| Crystal | Space group | System | Method | Remark | Specific surface energy [J/m²] |
|---|---|---|---|---|---|
| Cu2 Te4 Ti1 Zn1 | P-42m | (211)-oriented surface | r2SCAN | may be polar | 0.5 |
| C7 Mo4 Ti3 | P3m1 | (01-12)-oriented surface | r2SCAN | - | 2.8 |
| Sc3AgN | Pm-3m | (100) surface | r2SCAN | - | 1.3 |
| WO3 | P21/c | (012) surface | r2SCAN+U | - | 0.6 |
| NaVO3 | Cc | (010) surface | r2SCAN+rVV10 | - | 0.6 |
| trirutile magnesium bismuthate | - | (201)-oriented surface | r2SCAN | - | 1.0 |
| Ba3Sc2O6 | I4/mmm | (001) surface | r2SCAN | - | 0.6 |
| Ca2BeSi3 | P6/mmm | (0001) surface | r2SCAN | - | 1.2 |
| CaV2O6 | Pmn21 | (101) surface | r2SCAN | may be polar | 1.8 |
| La1 O11 Sr2 Ta3 | Pn-3 | (110)-oriented surface, alt. termination | r2SCAN | may be polar | 1.3 |
| MgMnB4 | Pbam | (111) surface | r2SCAN | - | 2.4 |
| La2 Mg1 O4 | P42/ncm | (001)-oriented surface | r2SCAN | - | 1.1 |